Task: estimate the r2SCAN result for a (110)-oriented tetragonal Ti2Al3 surface (P4/m) (4.4 Å thick).
Answer: electron work function 3.7 eV

Task: estimate the HSE06 result for rhombohedral Ni6ZnCdO14 (R3).
Answer: calculated energy gap 2.6 eV

Q: What does PBEsol give for cubic TiPtCuAl (F-43m)?
A: The cell volume per atom is 14 A^3/atom.

Task: estimate the HSE06 result for a (10-10)-oriented trigonal Au3CuIn2Sn6 surface (P-3m1) (7.6 Å thick).
Answer: average DOS within approximately ±0.2 eV of the Fermi level 0.288 states/eV per atom

Task: estimate the HSE06 result for orthorhombic TiWAg3Al3 (Pmmm).
Answer: average DOS within approximately ±0.4 eV of the Fermi level 0.510 states/eV per atom

Task: estimate the r2SCAN result for NiCu8Ga6 (R-3).
Answer: average DOS within approximately ±0.4 eV of the Fermi level 0.301 states/eV per atom

Q: What does LDA give for the (100) surface of NaAgF2 (C2/m) (8.2 Å film)?
A: The calculated energy gap is 2.0 eV.

Q: What does rev-vdW-DF2 give for tetragonal Ni5Ga2Sb (I4/mmm) (remark: doubtful: it includes the strain energy of another functional's geometry)?
A: The E_form is -0.3 eV/atom.

Q: What does HISS give for neutral P on the Fe site in skutterudite EuFe4P12 (34-site supercell)?
A: The total spin magnetic moment of the cell is 13.25 μB and the maximum site-projected spin moment is 6.890 μB.

Q: What does r2SCAN give for neutral interstitial C in tetragonal Sc2ZrGa9 (P4/mmm) (48-site supercell)?
A: The largest host-atom relaxation distance is 0.143 Å.

Task: estimate the rVV10 result for monoclinic ZnPSeS2 (C2/m).
Answer: lowest optical-branch frequency at the BZ center (negative for an imaginary mode) 31.14 cm^-1

Task: estimate the HSE06 result for a Se atom occupying a F lattice site in tetragonal SrCuSF (P4/nmm) (sublattice concentration 1/8) (remark: doubtful).
Answer: total spin magnetic moment of the cell 0.997 μB and maximum site-projected spin moment 0.101 μB

Task: estimate the SCAN+rVV10 result for orthorhombic Hf2TiSiGe (Pmc2_1).
Answer: average DOS within approximately ±0.4 eV of the Fermi level 0.741 states/eV per atom and ΔH_mix relative to Hf2TiSi2 (P4/mbm) and Hf2TiGe2 (P4/mbm) 2.206 meV/atom

Q: What does AM05 give for monoclinic NbVSb4 (Cm)?
A: The average DOS within approximately ±0.4 eV of the Fermi level is 0.382 states/eV per atom.

Task: estimate the HSE06 result for a Pt atom occupying an Ag lattice site in rhombohedral Mg4PdAg2 (R-3m) (sublattice concentration 1/8).
Answer: average DOS within approximately ±0.4 eV of the Fermi level 0.296 states/eV per atom

Task: estimate the r2SCAN result for a (10-11)-oriented rhombohedral MgHfO3 surface (R-3) (13.1 Å thick).
Answer: E_vac − E_CBM 2.2 eV

Q: What does HSE06 give for a neutral Sn-on-Bi antisite in La3Sn4Bi (I4/mcm) (32-atom cell)?
A: The average DOS within approximately ±0.4 eV of the Fermi level is 0.456 states/eV per atom.

Q: What does PBEsol give for the neutral In vacancy in orthorhombic ScZnIn2 (Cmcm) (32-site supercell)?
A: The average DOS within approximately ±0.4 eV of the Fermi level is 0.496 states/eV per atom.

Q: What does WC give for a Cu atom occupying an Au lattice site (site 4 of 4) in triclinic Ca3Au8Si3 (P-1) (sublattice concentration 1/16)?
A: The average DOS within approximately ±0.4 eV of the Fermi level is 0.359 states/eV per atom.

Q: What does N12 give for monoclinic LaIrO4 (P2_1/c)?
A: The average DOS within approximately ±0.4 eV of the Fermi level is 0.684 states/eV per atom.

Task: estimate the LDA result for the (10-11) surface of Fe4Ni (R-3m) (8.4 Å film).
Answer: electron work function 4.3 eV

Task: estimate the PET-OMat-S (machine-learned potential) result for a S atom occupying a N lattice site in orthorhombic YTiNO2 (I2_12_12_1) (sublattice concentration 1/8).
Answer: energy of substitution 1.2 eV

Q: What does r2SCAN give for cubic Tl2MnCl6 (Fm-3m)?
A: The magnetic moment is 0.3 μ_B/atom.

Task: estimate the r2SCAN result for Mg4SeO3 (Pm-3m).
Answer: directionally averaged hole effective mass (harmonic mean) 0.686 m₀ and median of the energy distribution of optical transitions 8.988 eV

Task: estimate the HISS result for the (100) surface of Sn2Te5 (C2/m) (5.8 Å film).
Answer: E_vac − E_CBM 3.4 eV

Task: estimate the PBEsol result for monoclinic Ta2NbIn2Se6 (C2).
Answer: average DOS within approximately ±0.4 eV of the Fermi level 0.326 states/eV per atom

Q: What does HSE06 give for Zn substituting for Sn (site 4 of 4) in Pd3Au4AgSn8 (P-3m1) (1 in 24)?
A: The average DOS within approximately ±0.4 eV of the Fermi level is 0.307 states/eV per atom.

Task: estimate the PET-OMat-S (machine-learned potential) result for the (11-20) surface of LaHfAs2 (R-3m) (10.0 Å film).
Answer: E_surf 1.1 J m-2

Task: estimate the TM result for a (001)-oriented tetragonal ScPtAg surface (P4/nmm) (8.7 Å thick) (remark: doubtful: it includes the strain energy of another functional's geometry).
Answer: E_surf 1.8 J m-2

Q: What does SevenNet-l3i5 (machine-learned potential) give for rhombohedral Ba2Pt (R-3m)?
A: The single-crystal elastic constant C11 is 30.25 GPa, the single-crystal elastic constant C12 is 3.79 GPa, the single-crystal elastic constant C13 is -0.02 GPa, the single-crystal elastic constant C33 is 0.07 GPa and the single-crystal elastic constant C44 is 0.00 GPa.

Task: estimate the r2SCAN result for the neutral O vacancy in tetragonal Rb2AsOF5 (I4mm) (36-site supercell).
Answer: mean radial shift ⟨Δr⟩ of the defect's first neighbours (negative if inward) -0.221 Å and largest host-atom relaxation distance 0.226 Å

Q: What does r2SCAN give for a neutral Sb-on-Al antisite (next to 4 As) in Al6As5Sb (C222) (24-atom cell)?
A: The mean radial shift ⟨Δr⟩ of the defect's first neighbours (negative if inward) is 0.261 Å and the largest host-atom relaxation distance is 0.267 Å.